GGA-PBEsol gives TiSiC2 (R3m) (-2% biaxial strain in the (0001) plane) an orientationally averaged effective hole mass (harmonic average) of 1.377 m₀, an E_strain of 12.44 meV per atom and an average in-plane stress (tensile positive) of -8.804 GPa.
r²SCAN+rVV10 predicts that Pb2Hf2N3F3 (Pmmm) (at 8 GPa) has a mean atomic volume of 14 Å^3/atom.
GGA-PBEsol gives CoPdSi2 (P21) (-3% uniaxial strain along [010]) a cell parameter a of 4.642 Å, a b-axis length of 4.474 Å, a c lattice constant of 4.660 Å, a density of 7.605 g/cc, an average distance from each atom to its closest neighbor of 2.357 Å and a shortest bond length from Si to its first coordination sphere of 2.329 Å.
GGA-PBE predicts that MnOsPtGa (R3m) (+4.5% uniaxial strain along [0001]) has a theoretical electronic band gap of 0.0 eV.
PBE+U gives KBeMnF₆ (P2₁/m, #11) a net magnetization of 0.0 μB per atom.
RPBE+D3 predicts that Ga₄Al₂N₅Sb (Pm, #6) (remark: doubtful) has a N(E) within ~0.4 eV of EF of 0.104 states/eV per atom.
CHGNet 0.3.0 (machine-learned potential) predicts that Y₂Sc₂AlIn₃N₈ (P2, #3) (-0.75% uniaxial deformation along [001]) has a mean atomic volume of 13 Å^3/atom.
AM05 predicts that TiWN (Cm, #8) (ε_biax = -0.75% in the (001) plane) has a mean atomic volume of 12 Å^3/atom.
Measurements on CsBr (Pm-3m) find a band gap of 7.3 eV. r²SCAN+D3(BJ) predicts that B1 cesium bromide has a theoretical direct gap Eg,dir of 4.950 eV.
As measured, unstrained Y2O3 (Ia-3) has a band gap of 5.5 eV. HSE06@PBE predicts that A-type Y2O3 (P-3m1) (+1% biaxial strain in the (0001) plane, other dimensions held) has a theoretical direct gap Eg,dir of 5.955 eV.
GGA-PBE predicts that Zr₂TiN₃ (P3̄m1, #164) has a N(E) within ~0.2 eV of EF of 0.343 states/eV per atom.
PET-OMat-S (machine-learned potential) predicts that ZnSnPAs (R3m, #160) has a mean atomic volume of 25 Å^3/atom.
MACE-MPA-0 (machine-learned potential) predicts that ScPb2NbO6 (Pmm2) has a lowest q = 0 optical phonon frequency ν_opt (minus sign if imaginary) of -87.98 cm^-1.
r²SCAN gives AuGa₈Sb (C222, #21) a density of 7.391 g/cc, an average distance from each atom to its closest neighbor of 2.629 Å, a cell parameter a of 6.124 Å, a b-axis length of 11.00 Å, a c lattice constant of 5.847 Å and an average Ga-site bond length (6 nearest neighbors) of 2.766 Å.
HSE06@PBE gives Cs₄SnS₄ (P4̄3m, #215) (ε_biax = +2.4% in the (001) plane) a theoretical electronic band gap of 3.4 eV.
GGA-PBEsol predicts that La₂TiGaO₆ (P4/mmm, #123) has a density of states at the Fermi energy of 0.347 states/eV per atom and a maximum local spin moment of 0.324 μ_B.
MACE-MPA-0 (machine-learned potential) predicts that Cs₆OI₄ (R3̄c, #167) has a mean atomic volume of 52 Å^3/atom.
PET-MAD-S 1.6 (machine-learned potential) predicts that Cs2TlLaCl6 (Fm-3m) has a mean atomic volume of 39 Å^3/atom.
HSE predicts that BiSbSe₃ (C2/m, #12) has a theoretical direct gap Eg,dir of 0.985 eV.
revPBE+U gives manganese sulfide (R3̄m, #166) (+1.6% uniaxial deformation along [0001]) a net magnetization of 0.0 μB per atom.
GGA-PBEsol predicts that CaSrZr₂O₆ (P4/mmm, #123) has a CBM effective mass of 0.49 m₀.
PET-OMat-S (machine-learned potential) predicts that CoNiTi2O6 (R3) (remark: not the ground state) has a mean atomic volume of 10 Å^3/atom.
GGA-PBEsol predicts that Y₄As₂Te₃ (P6̄m2, #187) has an E_f of -1.0 eV atom⁻¹.
GGA-PBEsol predicts that Gd₂TiN₃ (Immm, #71) (ε_biax = -1% in the (100) plane) has a theoretical electronic band gap of 0.0 eV.
PET-OMat-S+D3(BJ) (machine-learned potential) predicts that AlB₅N₃P₃ (Amm2, #38) has an E_f of -0.1 eV atom⁻¹.
PET-OMAD-S (machine-learned potential) predicts that aluminum nitride (uniaxial [11̄00] strain of +1%, laterally clamped) has an E_strain of 1.185 meV per atom and a σ (uniaxial, tension positive) of 3.615 GPa.
GGA-PBEsol gives Ag₃Al₅ (Amm2, #38) (+2.25% uniaxial deformation along [001]) a theoretical electronic band gap of 0.0 eV.
revPBE predicts that RuNiPt2 (P4/mmm) (on the lattice of RuNiCu2) has a N(E) within ~0.2 eV of EF of 1.183 states/eV per atom, an average Fermi velocity of 3.707 10⁵ m/s and a maximum local spin moment of 0.000 μ_B.
r²SCAN predicts that a free-standing 2D crystal of ZrSeS has a CBM depth below vacuum of 5.2 eV.
rev-vdW-DF2 predicts that SnSiN₂O (Cc, #9) (remark: doubtful) has an orientationally averaged effective hole mass (harmonic average) of 3.008 m₀.
GGA-PBEsol gives In₄N₃Sb (Pmm2, #25) (remark: doubtful) a N(E) within ~0.2 eV of EF of 0.160 states/eV per atom.
LDA gives TiWSi₄ (F222, #22) a mean atomic volume of 13 Å^3/atom.